| crystal | space group | system | theory | remark | result |
|---|---|---|---|---|---|
| cleavage of hydrogen from surface-bound CH3CHCH2, with CH3CHCH and H both staying adsorbed, on TaSi2(10-12) terminated by silicon | - | - | rev-vdW-DF2 | this method missed its lab check | activation energy from the adsorbed reactant 0.72 eV; ETS relative to the gas-phase reactant -0.30 eV |
| low-density amorphous InGaZnO4 (5.24 g/cm³) | - | O atom (bonded to 1 Ga and 2 Zn at 1.80 to 1.94 Å), defect-free, quenched sample 8 | LAK on r2SCAN geometries | such values missed their lab check; a learned potential made the glass | C_Q(¹⁷O) 4.35 MHz |
| orthorhombic PtSi | Pnma | isolated [001] wire in vacuum, 0.76 nm in diameter,, 18 atoms per repeat, as Pt9Si9 | RPBE on rescaled r2SCAN geometries | not checked against measurements; partly reconstructed from the ideal cut | energy per atom relative to the bulk crystal at 0 K 0.663 eV atom⁻¹; (E − E_bulk)/A at 0 K (A the nominal surface area) 1.31 J/m² |
| perovskite-type BaSnO3 | - | (111) film at 0% biaxial strain, space group Pm-3m, pseudocubic axes a ≤ b ≤ c | r2SCAN+rVV10 | this method missed its lab check; r2SCAN+rVV10 missed a lab check of how strain shifts anatase's soft mode | soft-mode frequency (E ∥ a) 135 cm⁻¹; soft-mode frequency ωs in the b direction 135 cm⁻¹; soft TO mode frequency for E ∥ c 135 cm⁻¹; a-axis soft-mode contribution normalized to the a-axis ionic dielectric constant 0.16; Δε_soft/ε_ion along b 0.16; soft-mode fraction of the ionic dielectric constant along c 0.33 |
| SiH4 on the fully Ge–H terminated Ge(110) surface | - | coverage 0.74 per nm², intact | r2SCAN+rVV10 | not checked against measurements | E_ads (negative for stable adsorption) -0.15 eV |
| the reaction Al(CH3)3* + RhCl(PF3)2* → Al(CH3)3Cl* + Rh(PF3)2* on Al/Rh-terminated RhAl(110) | - | - | harmonic transition-state theory on r2SCAN+rVV10//rev-vdW-DF2 | the same calculation in rev-vdW-DF2 missed its lab check on barriers; only an estimate, as no saddle converged | 200 °C forward rate constant per site at unit coverages, log10(k/s⁻¹) 10.8; 300 °C forward rate constant per site at unit coverages, log10(k/s⁻¹) 10.9; 400 °C forward rate constant per site at unit coverages, log10(k/s⁻¹) 10.9 |
| bare TiN(100) | - | reaction MoF6 → MoF5* + F* at a full inhibitor layer of butylphosphonic acid (bound by BuPO3H2 → PC4H10O3* + ½ H2; 5.6 per nm²), 1.78 nm² cell, gas at 10 Pa | transition-state theory on rev-vdW-DF2//r2SCAN+rVV10 | not checked against measurements; from a constrained structure, not a true saddle; its electronic state is in doubt; the adsorbed precursor is ionized, so this holds only at about one per cell; with estimated vibrations | log10 of the first-order rate constant for reaction of the adsorbed species, in s⁻¹, at 400 °C -39.8 |
| isolated slab with 8 metal-atom layers built from bulk ferroelectric Pca21 HfO2 in the (011) orientation | - | polar axis c, with 3 H2O taken up on each face and 1 × (H⁺ taken off on the positive face and H⁺ added on the negative face) per 37 Å² cell | r2SCAN on r2SCAN+rVV10 geometries | not checked against measurements; rough, as the bare film leaves this phase | energy change per cell on H2O uptake, relative to the bare film (negative if favourable) -7.705 eV |